formula & symmetry & system & experiment & theory & remark & result \\
\hline
ZrWNb2N4 & P3m1 & - & - & rVV10 & - & volume 11.3 Å3/atom \\
Au2AgZn & P4mm & - & - & DFT-HSE06 & doubtful: it includes the strain energy of another functional's geometry & formation energy per atom -0.10 eV per atom \\
Cu$_2$IrZn & P4/mmm & - & - & r²SCAN+SOC & - & volume 12.6 Å3/atom \\
MgZnO$_2$ & Pmmn & +3% (100) biaxial strain & - & PET-MAD-S 1.6 (machine-learned potential) & - & volume 9.9 Å3/atom \\
Ca$_4$Po$_3$Te & Pm-3m & under biaxial strain of +3.6% in the (001) plane, other dimensions fixed & - & AK13 & - & mean electronic dielectric constant ε$_∞$ 5.810; orientationally averaged refractive index in the long-wavelength limit 2.410 \\
Cs$_2$CaS$_2$ & Ibam & - & - & PET-OMAD-S (machine-learned potential) & - & formation energy per atom -1.47 eV per atom \\
LaNiAl & P-62m & - & - & DFT-PBEsol & - & density of states within about 0.2 eV of the Fermi energy 0.740 states/eV per atom \\
PdIn & Pm-3m & uniaxial strain ∥ [110]: +1.6% & - & DFT-r2SCAN & - & density of states within about 0.2 eV of the Fermi energy 0.312 states/eV per atom; average Fermi velocity 11.12 10⁵ m/s; energy relative to the unstrained structure 1.006 meV atom⁻¹; uniaxial stress σ (positive in tension) 1.643 GPa \\
Co$_4$Si & I4/m & uniaxial strain ∥ [001]: -1% & - & DFT-HSE06 & - & total magnetic moment per atom 1.38 μ_B/atom \\
Mo (molybdenum) & Im-3m & uniaxial strain ∥ [001]: -3% & unstrained Mo (bcc, Im-3m): resistivity = 5.2 μΩ cm (273 K) & DFT-PBEsol & - & intrinsic resistivity at 300 K 5.3 micro-ohm cm \\
Al4GaN5 & R-3m & - & - & PET-MAD-S 1.6 (machine-learned potential) & - & volume 8.5 Å3/atom \\
TaNbGe2Si2 & Amm2 & - & - & DFT-r2SCAN & - & volumetric mass density 8.554 g cm⁻³; mean NN distance 2.719 Å; unit cell dimension a 4.710 Å; cell parameter along the b axis 4.710 Å; length of lattice vector c 8.319 Å; average nearest-neighbor distance at the 10-coordinate Nb site 2.740 Å \\